First-principles data

| compound | case | method | remark | core-level C 1s binding-energy shift (relative to C bonded to H, 2 C and Ru in gaseous Ru(C6H6)(chd), 1.41, 1.42 and 2.24 Å from its heavy neighbours) [eV] |
|---|---|---|---|---|
| OH-terminated α-cristobalite SiO2(101) bearing 4.9 single Si–OH groups per square nanometer | C atom (in a molecule with no bond to the surface; bonded to H, 2 C and Ru; C-C 1.41 to 1.42 Å, C-Ru 2.22 Å; one of 6 alike) of intact adsorbed (benzene)(1,3-cyclohexadiene)ruthenium, coverage 0.61 per nm² | HSE06 ΔSCF on r2SCAN+rVV10 geometries | not checked against measurements | 0.10 |